| Formula | Symmetry | Functional | Lowest optical phonon at the zone centre (negative if imaginary) [cm⁻¹] |
|---|---|---|---|
| Au$_{2}$WS$_{4}$ | I-42m, #121 | rev-vdW-DF2 | 34.34 |
| GaB$_{2}$P$_{3}$ | Imm2, #44 | PBEsol | 137.1 |